First-principles data

According to r2SCAN+rVV10, a vertical ZrS₂/HfS₂ heterostructure of monolayers has an E_bind of 13.7 meV Å⁻², an interlayer separation of 3.30 Å and an interface dipole of 0.0243 eV.